Calculated properties

Formula & Case & Method & Remark & Result \\
\hline
hydroxylated monoclinic HfO2(-111), with 2.3 terminal OH and 2.3 bridging OH per nm² & band of the wag of CH2 bonded to C and Ga (mixed with the rock of CH3 bonded to C; 2 modes per cell) at the reacting site after the step O-H* + GaEt3 → O-GaEt2* + C2H6, 1.3 nm² cell & DFT (PBEsol) & such values missed their lab check in r2SCAN+rVV10; the product may have lower forms & harmonic wavenumber (intensity-weighted mean) 1171 cm-1 \\
α-cristobalite SiO2(101) slab bearing 4.9 single silanols (≡Si-OH) per square nanometer of surface & band of the C-C stretch of CH3 bonded to C (mixed with the rock of CH3 bonded to C; the higher in wavenumber of 2 such; 3 modes per cell) at the reacting site after the step O-H* + Hf(OiPr)4 → O-Hf(OiPr)3* + iPrOH, cell covering 1.6 square nanometres & DFT (PBEsol) & not checked against measurements; another conformer than in r2SCAN+rVV10; the product may have lower forms; rough, from few k-points & infrared intensity (per cell, summed over both in-plane directions) 69 km/mol \\